Calculated properties

Compound; System; Method; Remark; Band velocity relative to the undoped band's (corrected for the array's band folding, at the Fermi surface); Spectral weight kept by the unfolded band (at the Fermi surface) [%]; Share of the band on Nb (at the Fermi surface) [%]; Share of the band on the replaced atom before doping (at the Fermi surface) [%]
Nb-doped 2H-WSe2 (P63/mmc) with 3.12% of W sites substituted (5.0×10²⁰ cm⁻³); periodically doped bulk layered solid, neutral dopants, cell held at the pristine r2SCAN+rVV10 size and shape, no spin-orbit interaction; LAK on r2SCAN+rVV10 geometries; not checked against measurements; 0.97; 82; 6.2; 2.3